{"compound": "a-HfO2 slab with 6.7 surface OH per nm²", "system": "reaction O-H* + SiCl4 → O-SiCl3* + HCl, surface cell area 1.19 nm²", "method": "HSE06-D3(BJ)//r2SCAN+rVV10", "remark": "not checked against measurements; one patch of a glass that a learned potential made", "ΔE_r for forming the adsorbed products from the non-interacting reactants [eV]": -1.38, "ΔE_rxn (separated reactants → separated products) [eV]": -1.03, "ΔE_des (gaseous product) [eV]": 0.35}
{"compound": "TiN (100), bare", "system": "reaction [C4H4N]* + Mo(CO)6 → [C4H4N]Mo(CO)5* + CO at a full inhibitor layer of pyrrole (bound by pyrrole → C4H4N* + ½ H2; 3.9 per nm²), surface cell area 1.78 nm², p = 10 Pa", "method": "transition-state theory on optB88-vdW//r2SCAN+rVV10", "remark": "not checked against measurements; an unconfirmed saddle; other bonds change too; with estimated vibrations", "log10 of the site-normalised net rate (s⁻¹) at 150 °C, parallel reactions not considered": -8.1, "log10 of the site-normalised net rate (s⁻¹) at 250 °C, parallel reactions not considered": -6.9, "log10 of the site-normalised net rate (s⁻¹) at 350 °C, parallel reactions not considered": -6.1}
{"compound": "a-Al2O3 slab with 7.2 surface OH per nm²", "system": "reaction butanal → butanal* (bound by its C and its O, with one of the surface's OH pulled off it and onto the C in the product's settled form), surface cell area 1.11 nm², p = 10 Pa", "method": "transition-state theory on HSE06-D3(BJ)//r2SCAN+rVV10", "remark": "r2SCAN+rVV10 missed its lab check on sticking probabilities; one patch of a glass that a learned potential made; the slab has a lower form", "common logarithm of the rate coefficient for the reverse process (per second) at 250 °C": 0.9}
{"compound": "bare Ru(0001)", "system": "reaction [C4H9S]* + Ru(acac)3 → acac* + [C4H9S]Ru(acac)2 (Ru(acac)3 = tris(acetylacetonato)ruthenium) at a full inhibitor layer of butanethiol (bound by BuSH → C4H9S* + ½ H2; 5.7 per nm²), less one molecule per cell,, 1.57 nm² cell, gas at 10 Pa", "method": "transition-state theory on r2SCAN+rVV10", "remark": "not checked against measurements; a structure isn't fully relaxed; a surface atom is drawn up, over an unknown barrier; from a constrained structure, not a true saddle; with estimated vibrations", "log10(ν / s⁻¹) of the reaction out of the adsorbed state at 250 °C": 8.6, "log10 of the rate constant from the adsorbed state in s⁻¹ at 250 °C": -51.9}